[DFT-PBEsol] Σ27 (115)[1-10] symmetric tilt grain boundary in rock-salt MgO (remark: from thin grains and few k-points, so it can be tenths of an eV off; the two grains' band edges are offset, which narrows the gap): E_HOMO − E_VBM,bulk = 0.01 eV, energy of the lowest empty state relative to the bulk conduction-band edge = -1.18 eV
[DFT-r2SCAN] (-101) twin interface in monoclinic HfO2 (remark: from thin grains and few k-points, so it can be tenths of an eV off): E_HOMO − E_VBM,bulk = 0.06 eV, energy of the lowest empty state relative to the bulk conduction-band edge = 0.01 eV